Simulation summary

Formula; System; Functional; Remark; Binding energy ((La_Hf-Si_Hf) (q = +2) formed from La_Hf (q = +1) + Si_Hf (q = +1), positive = bound) [eV]
monoclinic HfO2; hafnium-site lanthanum neighboring hafnium-site silicon; PBE0; "the host may rearrange around La_Hf–Si_Hf(+2); the host may rearrange around La_Hf(+1)"; 0.95